Simulation summary

CdHg2SeTe2 (Imm2) by HSE06 => computed max. energy gap near E_F 0.250 eV, computed HOMO-LUMO energy gap ΔE_HL 0.250 eV
Ta6CrAlC4 (P-6m2), neutral Ta vacancy (site 1 of 3), 48-atom cell, from the pure elements by PET-OMat-S (machine-learned potential) => ΔE_f 3.12 eV
Y2Ir3Ga intermetallic (R-3m), neutral Ir-on-Y antisite defect, 48 atoms/cell by rev-vdW-DF2 => average DOS within approximately ±0.4 eV of the Fermi level 0.677 states/eV per atom
MgY2Sc intermetallic (P4mm), neutral native Mg interstitial, 32 atoms/cell by HSE06 => average DOS within approximately ±0.4 eV of the Fermi level 0.966 states/eV per atom